Within PW91, Ba<sub>3</sub>ZrTi<sub>2</sub>O<sub>9</sub> (space group Cmmm) (-0.8% uniaxial strain along [100]) (remark: doubtful) is found to have a directionally averaged hole effective mass (harmonic mean) of 1.253 m_e.
Al<sub>2</sub>SeS (space group P-6m2) was studied in PBE+D3(BJ), where its directionally averaged hole effective mass (harmonic mean) equals 0.514 m_e, its Voigt–Reuss–Hill shear modulus equals 19.51 GPa, its Young's modulus E in the Hill approximation equals 48.93 GPa, its C<sub>11</sub> equals 101.9 GPa and its C<sub>12</sub> equals 27.26 GPa.
Ga<sub>2</sub>Al<sub>3</sub>Sb<sub>5</sub> (space group Imm2) (-0.75% biaxial strain in the (100) plane) was studied in GGA-PBEsol, where its directionally averaged hole effective mass (harmonic mean) equals 0.123 m_e, its strain-induced change in total energy equals 1.156 meV per atom and its average in-plane normal stress (+ tensile, − compressive) equals -0.822 GPa.
InScN2 (space group Cm) (on the lattice of InGaN2) was studied in GGA-PBEsol (remark: doubtful), where its directionally averaged hole effective mass (harmonic mean) equals 1.082 m_e.
Ti<sub>2</sub>N<sub>2</sub>O (space group Cc) was studied in GGA-PBEsol (remark: doubtful), where its directionally averaged hole effective mass (harmonic mean) equals 1.096 m_e.
Within GGA-PBE, SiGeO<sub>4</sub> (space group Pmn2<sub>1</sub>) is found to have a directionally averaged hole effective mass (harmonic mean) of 1.329 m_e.
GaAlN<sub>2</sub> (space group Cm) (+0.5% uniaxial strain along [010]) was studied in GGA-PBEsol, where its directionally averaged hole effective mass (harmonic mean) equals 0.603 m_e, its strain-induced change in total energy equals 0.240 meV per atom and its stress along the uniaxial loading direction (positive for tension) equals 1.506 GPa.
Within r²SCAN, SiWO5 (space group Pm) (remark: doubtful) is found to have a directionally averaged hole effective mass (harmonic mean) of 3.855 m_e.
Within GGA-PBE, Ga2Al3P3As2 (space group Cm) (-4.5% biaxial strain in the (100) plane, other dimensions held) is found to have a directionally averaged hole effective mass (harmonic mean) of 0.267 m_e, a strain-induced change in total energy of 56.41 meV per atom and an average in-plane normal stress (+ tensile, − compressive) of -9.958 GPa.
Within DFT-LDA, CdZnGa4O8 (space group F-43m) (remark: doubtful) is found to have a directionally averaged hole effective mass (harmonic mean) of 2.054 m_e.
Sr<sub>2</sub>HfSnO<sub>6</sub> (space group C2/m) was studied in AM05 (remark: doubtful), where its directionally averaged hole effective mass (harmonic mean) equals 2.056 m_e.
YAl<sub>3</sub>B<sub>2</sub>N<sub>6</sub> (space group Cm) was studied in rev-vdW-DF2 (remark: doubtful), where its directionally averaged hole effective mass (harmonic mean) equals 1.041 m_e.
Hf<sub>2</sub>ZrTiO<sub>8</sub> (space group Cm) (-3% biaxial strain in the (010) plane) was studied in GGA-PBE, where its directionally averaged hole effective mass (harmonic mean) equals 2.575 m_e.
A 2D sheet of In<sub>2</sub>ClBr (+1% biaxial strain in its plane) was studied in GGA-PBEsol, where its directionally averaged hole effective mass (harmonic mean) equals 0.493 m_e, its strain-induced change in total energy equals 0.376 meV per atom and its average in-plane stress (tensile positive) equals 0.211 N/m.
tetragonal HfO<sub>2</sub> (+3% biaxial strain in the (001) plane) was studied in AM05 (remark: doubtful), where its directionally averaged hole effective mass (harmonic mean) equals 1.408 m_e.
TiSiC<sub>2</sub> (space group P6<sub>3</sub>mc) (-1.5% biaxial strain in the (0001) plane) was studied in GGA-PBE (remark: doubtful), where its directionally averaged hole effective mass (harmonic mean) equals 0.455 m_e.